Computed values

Q: What does r2SCAN+D3(BJ) give for CsKZrF₆ (space group P312)?
A: The volume is 22.6 Å³ per atom.

Q: What does DFT-r2SCAN give for Rb₂Ga₂SiGe (space group P-6m2) (biaxially strained by +1% in the (0001) plane)?
A: The volume is 30.0 Å³ per atom.

Q: What does MACE-MPA-0 (machine-learned potential) give for AlIn₃PAsSb₂ (space group Cm)?
A: The volume is 30.1 Å³ per atom.

Task: estimate the DFT-r2SCAN result for Ni4SnSiO8 (space group F-43m) (at 2 GPa).
Answer: volume 10.1 Å³ per atom